Computed values

Fe4Sb3AsS4 (space group P1) by PBEsol (remark: doubtful) => hole mass (harmonic mean over directions) 1.000 m_e
Zn5S4Se (space group Cm) by PBEsol => hole mass (harmonic mean over directions) 0.351 m_e, shear modulus (Hill average) 33.37 GPa, Young's modulus (Hill average) 87.32 GPa, Poisson's ratio (Hill average) 0.308, longitudinal speed of sound in a polycrystal 5.191 km/s
In2SeS (space group P-3m1), sheet, 1 layer by LDA => hole mass (harmonic mean over directions) 3.674 m_e
MoSeTe (space group P-3m1, no. 164) by LDA => hole mass (harmonic mean over directions) 1.181 m_e
Cs4SnGeI7Cl5 (space group P1) by r²SCAN (remark: doubtful) => hole mass (harmonic mean over directions) 0.922 m_e
Cu4IBr3 (space group P-43m) by GFN1-xTB (tight binding) => hole mass (harmonic mean over directions) 1.648 m_e, shear modulus (Hill average) 13.23 GPa, Young's modulus (Hill average) 36.53 GPa, highest zone-centre vibration of the computed cell 190.2 cm⁻¹, energy of mixing from CuI and CuBr in the F-43m structure 3.040 meV/atom, Poisson's ratio (Hill average) 0.380
rock-salt CsF (space group Fm-3m) by r²SCAN => hole mass (harmonic mean over directions) 1.974 m_e
AlInGa2O6 (space group Cm, no. 8) by PBEsol (remark: doubtful) => hole mass (harmonic mean over directions) 0.744 m_e
Pb6S3SeTe2 (space group P2/m) by r²SCAN (remark: doubtful) => hole mass (harmonic mean over directions) 0.132 m_e
Si2GeO6 (space group C222, no. 21) by r²SCAN (remark: doubtful) => hole mass (harmonic mean over directions) 2.981 m_e
Au3SbS3 (space group R3c, no. 161) by PBEsol => hole mass (harmonic mean over directions) 0.426 m_e
Sc2Ge2SeS4 (space group P3m1) by LDA => hole mass (harmonic mean over directions) 0.533 m_e
GeSiN2O (space group Cc, no. 9) by PBE (remark: doubtful) => hole mass (harmonic mean over directions) 4.873 m_e
Ga2Al3NP4 (space group Cm, no. 8) by PBEsol (remark: doubtful) => hole mass (harmonic mean over directions) 0.310 m_e
BaSrO2 (space group P4/mmm, no. 123) by PW91 => hole mass (harmonic mean over directions) 0.968 m_e
GaAl3Sb2As2 (space group Amm2, no. 38) by PBEsol => hole mass (harmonic mean over directions) 0.128 m_e, shear modulus (Hill average) 33.74 GPa, Young's modulus (Hill average) 85.46 GPa, highest zone-centre vibration of the computed cell 350.5 cm⁻¹, energy of mixing from GaAl3As4 and GaAl3Sb4 in the Amm2 structure 32.88 meV/atom, Poisson's ratio (Hill average) 0.267
InB2Al3N6 (space group P1, no. 1) by LDA (remark: doubtful: the cells may differ in a second way, such as a distortion that only some of them made, so their differences needn't come from the stated change) => hole mass (harmonic mean over directions) 1.555 m_e
Ba4SnPbO8 (space group Cmmm, no. 65) by LDA (remark: doubtful) => hole mass (harmonic mean over directions) 1.638 m_e
rhombohedral SbI3 (space group R-3, no. 148) by PBE+D3(BJ) => hole mass (harmonic mean over directions) 1.170 m_e
In2GaAl2PAs4 (space group Cm, no. 8) by PBE => hole mass (harmonic mean over directions) 0.112 m_e, energy of mixing from In3Al2PAs4 and Ga3Al2PAs4 in the Cm structure 8.344 meV/atom
MgCdPb2O4 (space group I4mm, no. 107) by r²SCAN+rVV10 => hole mass (harmonic mean over directions) 1.097 m_e
In2GaPAs2 (space group Imm2, no. 44) by PBE+D3 (remark: doubtful: the gap is so narrow that the bands may be inverted) => hole mass (harmonic mean over directions) 0.047 m_e
Zn3CdO4 (space group P-43m, no. 215) by AM05 => hole mass (harmonic mean over directions) 0.288 m_e, shear modulus (Hill average) 32.51 GPa, Young's modulus (Hill average) 91.31 GPa, highest zone-centre vibration of the computed cell 531.0 cm⁻¹, energy of mixing from ZnO and CdO in the F-43m structure 23.28 meV/atom
InScAl2O6 (space group Cm) by LDA => hole mass (harmonic mean over directions) 2.086 m_e